1. monoclinic SrZrO3 (space group C2/m, No. 12): GGA-PBEsol calculated largest spacing between adjacent energy levels near the Fermi level 3.767 eV, calculated energy gap between occupied and unoccupied states 3.767 eV
2. trigonal CaScCu2Ge2 (space group P-3m1, No. 164), (11-20) surface plane, 8.4 Å thick: vdW-DF3-opt1 work function Φ 4.09 eV
3. L12 PdCu3 (space group Pm-3m), Ge substituting for Pd, 1 in 8: r²SCAN substitution energy 0.24 eV
4. CuO2Br (space group R-3m), (11-20) surface, 4.7 Å film: GGA-PBEsol magnetic moment 0.08 μB/atom
5. K2PtCl6-type Rb2TiCl6: vdW-DF aggregate compressional wave velocity V_P 3.024 km s⁻¹, v_t (polycrystal) 1.622 km s⁻¹, Debye temperature from elastic constants 173.3 K
6. tetragonal Np2Ni2In (space group P4/mbm, No. 127): LDA+SOC (remark: not the ground state) electronic DOS in a window of about ±0.2 eV centered on the Fermi energy 2.633 states/eV per atom, highest spin magnetic moment among all atomic sites 2.743 μB, largest magnitude of the atomic orbital moment μ_L 2.916 μB
7. TaW4MoN6 (space group P3m1), neutral Ta vacancy, 48-atom cell: r²SCAN electronic DOS in a window of about ±0.4 eV centered on the Fermi energy 0.568 states/eV per atom
8. rhombohedral BaThSb2 (space group R-3m, No. 166), (11-20) surface plane, 9.2 Å thick: GGA-PBEsol electron affinity (EA) 3.18 eV